Calculated properties

r²SCAN+rVV10 run on HNMe2 adsorbed on bare amorphous Al2O3, molecularly adsorbed at 0.90 per nm² (remark: one small patch, and a learned potential made the glass) finished: deformation energy of the substrate = 0.33 eV, distortion energy of the adsorbate, E_dist,ads = 0.03 eV, adsorbate-slab interaction energy, excluding deformation energies = -2.27 eV, nonlocal dispersion contribution to the adsorption energy = -0.19 eV
r²SCAN+rVV10 run on Ti(NMe2)4 adsorbed on Ge(100)-(2×1), with one H on each dimer atom, molecularly adsorbed at 0.78 per nm² finished: deformation energy of the substrate = 0.01 eV, distortion energy of the adsorbate, E_dist,ads = 0.03 eV, adsorbate-slab interaction energy, excluding deformation energies = -0.68 eV, nonlocal dispersion contribution to the adsorption energy = -0.51 eV
r²SCAN+rVV10 run on iPrOH adsorbed on fluorinated anatase TiO2(101), with 5.2 terminal F and 5.2 bridging F per nm², molecularly adsorbed at 0.86 per nm² finished: deformation energy of the substrate = 1.01 eV, distortion energy of the adsorbate, E_dist,ads = 0.09 eV, adsorbate-slab interaction energy, excluding deformation energies = -1.83 eV, nonlocal dispersion contribution to the adsorption energy = -0.33 eV
r²SCAN+rVV10 run on SiMe3(NMe2) adsorbed on hydroxylated monoclinic ZrO2(001), with 7.5 bridging OH per nm², molecularly adsorbed at 0.93 per nm² finished: deformation energy of the substrate = 0.16 eV, distortion energy of the adsorbate, E_dist,ads = 0.04 eV, adsorbate-slab interaction energy, excluding deformation energies = -1.14 eV, nonlocal dispersion contribution to the adsorption energy = -0.48 eV
r²SCAN+rVV10 run on CH3COOH adsorbed on bare Ru(10-10), molecularly adsorbed at 1.09 per nm² finished: deformation energy of the substrate = 0.12 eV, distortion energy of the adsorbate, E_dist,ads = 1.24 eV, adsorbate-slab interaction energy, excluding deformation energies = -2.70 eV, nonlocal dispersion contribution to the adsorption energy = -0.41 eV
r²SCAN+rVV10 run on SiH2I2 adsorbed on the clean GaN(10-10) surface, molecularly adsorbed at 1.01 per nm² (remark: at best metastable, as a reacted form is lower in r2SCAN+rVV10) finished: deformation energy of the substrate = 0.06 eV, distortion energy of the adsorbate, E_dist,ads = 0.04 eV, adsorbate-slab interaction energy, excluding deformation energies = -1.13 eV, nonlocal dispersion contribution to the adsorption energy = -0.46 eV, adsorption-induced change in zero-point energy = 0.01 eV, ω_max of the adsorbate (harmonic) = 2276 cm^-1
r²SCAN+rVV10 run on SiHMe3 adsorbed on hydroxylated bixbyite In2O3(111), with 3.4 bridging OH per nm², molecularly adsorbed at 0.56 per nm² (remark: at best metastable, as a reacted form is lower in r2SCAN+rVV10) finished: deformation energy of the substrate = 0.05 eV, distortion energy of the adsorbate, E_dist,ads = 0.03 eV, adsorbate-slab interaction energy, excluding deformation energies = -0.78 eV, nonlocal dispersion contribution to the adsorption energy = -0.39 eV
r²SCAN+rVV10 run on Ta(NtBu)(NEt2)3 adsorbed on Si(100)-(2×1), with one F on each dimer atom, coverage 0.42 per nm², intact (remark: at best metastable, as a reacted form is lower in r2SCAN+rVV10) finished: deformation energy of the substrate = 2.63 eV, distortion energy of the adsorbate, E_dist,ads = 1.68 eV, adsorbate-slab interaction energy, excluding deformation energies = -5.32 eV, nonlocal dispersion contribution to the adsorption energy = -1.02 eV